First-principles data

With HSE06-D3(BJ)//r2SCAN+rVV10, we obtain for chlorotrimethylsilane adsorbed on amorphous SiO2 with a methylated surface, used as a model of SiOCH, having 2.8 Si-CH3 and 1.4 OH per square nanometer (1.45 nm² of surface per supercell) (remark: not checked against measurements; one patch of a glass that a learned potential made; the slab may have a lower form) an adsorption energy of the intact molecule, negative when bound of -0.73 eV.